Ta7N9 [No. 150] by r2SCAN → ρ_calc 12.60 g/cc, energy relative to the most stable decomposition products 221 meV per atom, cohesive energy 7.27 eV/atom, density of states at the Fermi energy 0.21 per eV per atom
InGaTeO6 [No. 150] by HSEsol → calculated electronic band gap 3.3 eV
Ta18Ru7 [I4/mmm] by r2SCAN → bulk modulus K 238 GPa
Li2WO4 [I41/amd] by HSE06 → calculated minimum vertical gap between the valence and conduction bands 5.69 eV, calculated band gap with SOC 5.52 eV; vs observed: Li2WO4 (R-3): optical gap 3.5 eV (indirect allowed Tauc fit, UV-Vis Kubelka-Munk Tauc plot)